Within r2SCAN+rVV10//rev-vdW-DF2, SiH₃OH adsorption on Ru/Si-terminated CsCl-type RuSi(110) (remark: the same calculation in rev-vdW-DF2 missed its lab check on binding energies) is found to have a harmonic Gibbs free energy of adsorption at 10 Pa and 200 °C of -0.74 eV, a harmonic Gibbs free energy of adsorption at 10 Pa and 300 °C of -0.48 eV and a harmonic Gibbs free energy of adsorption at 10 Pa and 400 °C of -0.22 eV.
Within r2SCAN+rVV10//rev-vdW-DF2, SiH₂I₂* on the Si-terminated RhSi(011) surface (MnP structure type, axes b < a < c) (remark: the same calculation in rev-vdW-DF2 missed its lab check on binding energies; some starts fell apart, so it may be short-lived) is found to have a harmonic Gibbs free energy of adsorption at 10 Pa and 200 °C of 0.44 eV, a harmonic Gibbs free energy of adsorption at 10 Pa and 300 °C of 0.70 eV and a harmonic Gibbs free energy of adsorption at 10 Pa and 400 °C of 0.96 eV.
Within optB88-vdW//rev-vdW-DF2, CH₃C(CH₃)O on Co(0001) (remark: the same calculation in rev-vdW-DF2 missed its lab check on binding energies) is found to have a harmonic Gibbs free energy of adsorption at 10 Pa and 200 °C of 0.45 eV, a harmonic Gibbs free energy of adsorption at 10 Pa and 300 °C of 0.74 eV and a harmonic Gibbs free energy of adsorption at 10 Pa and 400 °C of 1.02 eV.
SiH3Cl adsorbed on Si-terminated Mo5Si3(110) was studied in r2SCAN+rVV10//rev-vdW-DF2 (remark: the same calculation in rev-vdW-DF2 missed its lab check on binding energies), where its harmonic Gibbs free energy of adsorption at 10 Pa and 200 °C equals -0.24 eV, its harmonic Gibbs free energy of adsorption at 10 Pa and 300 °C equals 0.01 eV and its harmonic Gibbs free energy of adsorption at 10 Pa and 400 °C equals 0.25 eV.
SiH₃I adspecies on the Si-terminated (011) surface of PtSi (cell axes b < a < c) was studied in rev-vdW-DF2 (remark: this method missed its lab check on binding energies), where its harmonic Gibbs free energy of adsorption at 10 Pa and 200 °C equals 0.67 eV, its harmonic Gibbs free energy of adsorption at 10 Pa and 300 °C equals 0.90 eV and its harmonic Gibbs free energy of adsorption at 10 Pa and 400 °C equals 1.12 eV.
SiO adsorbed on Al-terminated γ-TiAl(110) was studied in r2SCAN+rVV10//rev-vdW-DF2 (remark: the same calculation in rev-vdW-DF2 missed its lab check on binding energies; some starts fell apart, so it may be short-lived; the slab's lower magnetic state isn't used), where its harmonic Gibbs free energy of adsorption at 10 Pa and 200 °C equals -2.07 eV, its harmonic Gibbs free energy of adsorption at 10 Pa and 300 °C equals -1.82 eV and its harmonic Gibbs free energy of adsorption at 10 Pa and 400 °C equals -1.57 eV.
cyclo[CH2CH2CH2CH2CH2CH2] adsorbed on Ru(10-11) was studied in optB88-vdW//rev-vdW-DF2 (remark: the same calculation in rev-vdW-DF2 missed its lab check on binding energies), where its harmonic Gibbs free energy of adsorption at 10 Pa and 200 °C equals 0.25 eV, its harmonic Gibbs free energy of adsorption at 10 Pa and 300 °C equals 0.48 eV and its harmonic Gibbs free energy of adsorption at 10 Pa and 400 °C equals 0.70 eV.
Within r2SCAN+rVV10//rev-vdW-DF2, MoOI₂ on Mo(111) (remark: the same calculation in rev-vdW-DF2 missed its lab check on binding energies; a bond is so stretched that an adsorbate may be little more than its pieces) is found to have a harmonic Gibbs free energy of adsorption at 10 Pa and 200 °C of -6.21 eV, a harmonic Gibbs free energy of adsorption at 10 Pa and 300 °C of -5.90 eV and a harmonic Gibbs free energy of adsorption at 10 Pa and 400 °C of -5.60 eV.
N₂H₄ on W(110) was studied in r2SCAN+rVV10//rev-vdW-DF2 (remark: the same calculation in rev-vdW-DF2 missed its lab check on binding energies), where its harmonic Gibbs free energy of adsorption at 10 Pa and 200 °C equals -0.73 eV, its harmonic Gibbs free energy of adsorption at 10 Pa and 300 °C equals -0.47 eV and its harmonic Gibbs free energy of adsorption at 10 Pa and 400 °C equals -0.22 eV.
Within r2SCAN+rVV10//rev-vdW-DF2, C₂H₆ on Si-terminated NbSi₂(101̄2) (remark: the same calculation in rev-vdW-DF2 missed its lab check on binding energies) is found to have a harmonic Gibbs free energy of adsorption at 10 Pa and 200 °C of 0.72 eV, a harmonic Gibbs free energy of adsorption at 10 Pa and 300 °C of 0.91 eV and a harmonic Gibbs free energy of adsorption at 10 Pa and 400 °C of 1.09 eV.
the CH₃NH₂ adsorbate on a Ni/Si-terminated NiSi(010) slab (bulk axes b < a < c) was studied in RPBE//rev-vdW-DF2 (remark: the same calculation in rev-vdW-DF2 missed its lab check on binding energies), where its harmonic Gibbs free energy of adsorption at 10 Pa and 200 °C equals 0.54 eV, its harmonic Gibbs free energy of adsorption at 10 Pa and 300 °C equals 0.79 eV and its harmonic Gibbs free energy of adsorption at 10 Pa and 400 °C equals 1.03 eV.
CHCOH on Rh(211) was studied in optB88-vdW//rev-vdW-DF2 (remark: the same calculation in rev-vdW-DF2 missed its lab check on binding energies), where its harmonic Gibbs free energy of adsorption at 10 Pa and 200 °C equals -2.26 eV, its harmonic Gibbs free energy of adsorption at 10 Pa and 300 °C equals -1.98 eV and its harmonic Gibbs free energy of adsorption at 10 Pa and 400 °C equals -1.69 eV.
Within RPBE//rev-vdW-DF2, I2 adsorbed on Si-terminated tetragonal WSi2(112) (remark: the same calculation in rev-vdW-DF2 missed its lab check on binding energies; some starts fell apart, so it may be short-lived) is found to have a harmonic Gibbs free energy of adsorption at 10 Pa and 200 °C of 0.39 eV, a harmonic Gibbs free energy of adsorption at 10 Pa and 300 °C of 0.62 eV and a harmonic Gibbs free energy of adsorption at 10 Pa and 400 °C of 0.85 eV.
Within RPBE//rev-vdW-DF2, adsorbed AlCl₃ on Al/Ir-terminated IrAl(110) (remark: the same calculation in rev-vdW-DF2 missed its lab check on binding energies) is found to have a harmonic Gibbs free energy of adsorption at 10 Pa and 200 °C of 0.19 eV, a harmonic Gibbs free energy of adsorption at 10 Pa and 300 °C of 0.45 eV and a harmonic Gibbs free energy of adsorption at 10 Pa and 400 °C of 0.69 eV.
SiCl₃I on Si-terminated CoSi₂(111) was studied in rev-vdW-DF2 (remark: this method missed its lab check on binding energies), where its harmonic Gibbs free energy of adsorption at 10 Pa and 200 °C equals 0.80 eV, its harmonic Gibbs free energy of adsorption at 10 Pa and 300 °C equals 1.05 eV and its harmonic Gibbs free energy of adsorption at 10 Pa and 400 °C equals 1.30 eV.
Within optB88-vdW//rev-vdW-DF2, Al(N(CH₃)₂)2I adsorbed on a (110)-oriented, aluminum-terminated Al₃Ta substrate (remark: the same calculation in rev-vdW-DF2 missed its lab check on binding energies) is found to have a harmonic Gibbs free energy of adsorption at 10 Pa and 200 °C of -1.60 eV, a harmonic Gibbs free energy of adsorption at 10 Pa and 300 °C of -1.28 eV and a harmonic Gibbs free energy of adsorption at 10 Pa and 400 °C of -0.95 eV.
Within optB88-vdW//rev-vdW-DF2, CH₂CCH₂ adsorbed on Ni-terminated δ-Ni₂Si(100) (axes b < a < c) (remark: the same calculation in rev-vdW-DF2 missed its lab check on binding energies) is found to have a harmonic Gibbs free energy of adsorption at 10 Pa and 200 °C of -0.33 eV, a harmonic Gibbs free energy of adsorption at 10 Pa and 300 °C of -0.07 eV and a harmonic Gibbs free energy of adsorption at 10 Pa and 400 °C of 0.19 eV.
Within r2SCAN+rVV10//rev-vdW-DF2, adsorbed AlCl₂I on Al/Sc-terminated Al₃Sc(111) (remark: the same calculation in rev-vdW-DF2 missed its lab check on binding energies; some starts fell apart, so it may be short-lived) is found to have a harmonic Gibbs free energy of adsorption at 10 Pa and 200 °C of -0.95 eV, a harmonic Gibbs free energy of adsorption at 10 Pa and 300 °C of -0.70 eV and a harmonic Gibbs free energy of adsorption at 10 Pa and 400 °C of -0.44 eV.
Within RPBE//rev-vdW-DF2, Mo/N-terminated β-Mo₂N(001) with adsorbed NH₃ (remark: the same calculation in rev-vdW-DF2 missed its lab check on binding energies; the program warned about an electronic state) is found to have a harmonic Gibbs free energy of adsorption at 10 Pa and 200 °C of 0.40 eV, a harmonic Gibbs free energy of adsorption at 10 Pa and 300 °C of 0.61 eV and a harmonic Gibbs free energy of adsorption at 10 Pa and 400 °C of 0.83 eV.
Within optB88-vdW//rev-vdW-DF2, SiCl₃F/C49-TiSi₂(021) (Si-terminated, a < c < b) (remark: the same calculation in rev-vdW-DF2 missed its lab check on binding energies) is found to have a harmonic Gibbs free energy of adsorption at 10 Pa and 200 °C of 0.76 eV, a harmonic Gibbs free energy of adsorption at 10 Pa and 300 °C of 1.00 eV and a harmonic Gibbs free energy of adsorption at 10 Pa and 400 °C of 1.23 eV.
Al(acac)I2 adsorbed on Al/Rh-terminated RhAl(110) (acac: acetylacetonate) was studied in optB88-vdW//rev-vdW-DF2 (remark: the same calculation in rev-vdW-DF2 missed its lab check on binding energies; an adsorbate has partly split; some starts fell apart, so it may be short-lived), where its harmonic Gibbs free energy of adsorption at 10 Pa and 200 °C equals -1.57 eV, its harmonic Gibbs free energy of adsorption at 10 Pa and 300 °C equals -1.29 eV and its harmonic Gibbs free energy of adsorption at 10 Pa and 400 °C equals -1.01 eV.
Within rev-vdW-DF2, adsorbed CO on N/Ti-terminated TiN(100) (remark: this method missed its lab check on binding energies) is found to have a harmonic Gibbs free energy of adsorption at 10 Pa and 200 °C of 0.26 eV, a harmonic Gibbs free energy of adsorption at 10 Pa and 300 °C of 0.48 eV and a harmonic Gibbs free energy of adsorption at 10 Pa and 400 °C of 0.69 eV.
Si(CH₃)₃(N(C(CH₃)(NCH₃))(CH₃))* on Ir(111) was studied in r2SCAN+rVV10//rev-vdW-DF2 (remark: the same calculation in rev-vdW-DF2 missed its lab check on binding energies), where its harmonic Gibbs free energy of adsorption at 10 Pa and 200 °C equals -0.68 eV, its harmonic Gibbs free energy of adsorption at 10 Pa and 300 °C equals -0.31 eV and its harmonic Gibbs free energy of adsorption at 10 Pa and 400 °C equals 0.06 eV.
adsorbed SiCl₃N(CH₃)₂ on Co/Si-terminated CoSi(100) was studied in r2SCAN+rVV10//rev-vdW-DF2 (remark: the same calculation in rev-vdW-DF2 missed its lab check on binding energies; an adsorbed state has a lower form, perhaps behind a barrier; the slab's lower magnetic state isn't used), where its harmonic Gibbs free energy of adsorption at 10 Pa and 200 °C equals 0.21 eV, its harmonic Gibbs free energy of adsorption at 10 Pa and 300 °C equals 0.49 eV and its harmonic Gibbs free energy of adsorption at 10 Pa and 400 °C equals 0.76 eV.
cyclo[C(CHCH3)CHCHCHCH] adsorbed on Al/Co-terminated CoAl(110) was studied in RPBE//rev-vdW-DF2 (remark: the same calculation in rev-vdW-DF2 missed its lab check on binding energies), where its harmonic Gibbs free energy of adsorption at 10 Pa and 200 °C equals 0.62 eV, its harmonic Gibbs free energy of adsorption at 10 Pa and 300 °C equals 0.92 eV and its harmonic Gibbs free energy of adsorption at 10 Pa and 400 °C equals 1.20 eV.
Within rev-vdW-DF2, CO adspecies on the Si-terminated (011) surface of IrSi (cell axes b < a < c) (remark: this method missed its lab check on binding energies) is found to have a harmonic Gibbs free energy of adsorption at 10 Pa and 200 °C of -0.31 eV, a harmonic Gibbs free energy of adsorption at 10 Pa and 300 °C of -0.07 eV and a harmonic Gibbs free energy of adsorption at 10 Pa and 400 °C of 0.17 eV.
Zr(N(CH3)2)4 adsorbed on Si-terminated ZrSi2(021) (axes c < a < b) was studied in rev-vdW-DF2 (remark: this method missed its lab check on binding energies), where its harmonic Gibbs free energy of adsorption at 10 Pa and 200 °C equals -0.30 eV, its harmonic Gibbs free energy of adsorption at 10 Pa and 300 °C equals 0.09 eV and its harmonic Gibbs free energy of adsorption at 10 Pa and 400 °C equals 0.48 eV.
Ru(EtCp)2 adsorbed on Al-terminated RuAl(100) was studied in r2SCAN+rVV10//rev-vdW-DF2 (remark: the same calculation in rev-vdW-DF2 missed its lab check on binding energies), where its harmonic Gibbs free energy of adsorption at 10 Pa and 200 °C equals 0.56 eV, its harmonic Gibbs free energy of adsorption at 10 Pa and 300 °C equals 0.83 eV and its harmonic Gibbs free energy of adsorption at 10 Pa and 400 °C equals 1.10 eV.
Within RPBE//rev-vdW-DF2, AlCl on Al-terminated Al₃Ti(110) (remark: the same calculation in rev-vdW-DF2 missed its lab check on binding energies) is found to have a harmonic Gibbs free energy of adsorption at 10 Pa and 200 °C of -0.62 eV, a harmonic Gibbs free energy of adsorption at 10 Pa and 300 °C of -0.39 eV and a harmonic Gibbs free energy of adsorption at 10 Pa and 400 °C of -0.16 eV.
Within optB88-vdW//rev-vdW-DF2, CH₃I adsorbed on the Al-terminated θ-CuAl₂(001) surface (remark: the same calculation in rev-vdW-DF2 missed its lab check on binding energies) is found to have a harmonic Gibbs free energy of adsorption at 10 Pa and 200 °C of 0.52 eV, a harmonic Gibbs free energy of adsorption at 10 Pa and 300 °C of 0.73 eV and a harmonic Gibbs free energy of adsorption at 10 Pa and 400 °C of 0.93 eV.
MoI₄/MoSi₂(110) (tetragonal phase, Mo/Si-terminated) was studied in optB88-vdW//rev-vdW-DF2 (remark: the same calculation in rev-vdW-DF2 missed its lab check on binding energies), where its harmonic Gibbs free energy of adsorption at 10 Pa and 200 °C equals -4.36 eV, its harmonic Gibbs free energy of adsorption at 10 Pa and 300 °C equals -4.05 eV and its harmonic Gibbs free energy of adsorption at 10 Pa and 400 °C equals -3.75 eV.
adsorbed CH₂CHNH₂ on Al/Ni-terminated NiAl(110) was studied in r2SCAN+rVV10//rev-vdW-DF2 (remark: the same calculation in rev-vdW-DF2 missed its lab check on binding energies), where its harmonic Gibbs free energy of adsorption at 10 Pa and 200 °C equals 0.26 eV, its harmonic Gibbs free energy of adsorption at 10 Pa and 300 °C equals 0.54 eV and its harmonic Gibbs free energy of adsorption at 10 Pa and 400 °C equals 0.81 eV.